crystal, method, remark, result
single ruthenium adatom on Cu(111) whose surface layer is a quarter Ag, transition-state theory on r²SCAN+rVV10, not checked against measurements; the added element's arrangement is assumed, rate per path of hopping in the easiest direction (25 °C) 4600 s⁻¹; rate per path of hopping in the easiest direction (100 °C) 270000 s⁻¹; rate per path of hopping in the easiest direction (250 °C) 2.8e+07 s⁻¹; rate per path of hopping in the easiest direction (400 °C) 3.6e+08 s⁻¹
single Au atom adsorbed on a two-monolayer pseudomorphic Au film on Ru(0001), transition-state theory on RPBE, "not checked against measurements; the adatom is metastable, as it's lower once it enters or rearranges the surface; the added element's arrangement is assumed; the prefactor is assumed, and may be tenfold off", rate per path of hopping in the easiest direction (25 °C) 2.3e+10 s⁻¹; rate per path of hopping in the easiest direction (100 °C) 8.8e+10 s⁻¹; rate per path of hopping in the easiest direction (250 °C) 4.5e+11 s⁻¹
a single Ru adatom on Mo(100), transition-state theory on RPBE with PBEsol's prefactor, the same calculation in r2SCAN+rVV10 missed its lab check on barriers, rate per path of hopping in the easiest direction (25 °C) 1.5e-06 s⁻¹; rate per path of hopping in the easiest direction (100 °C) 0.0065 s⁻¹; rate per path of hopping in the easiest direction (250 °C) 92 s⁻¹; rate per path of hopping in the easiest direction (400 °C) 18000 s⁻¹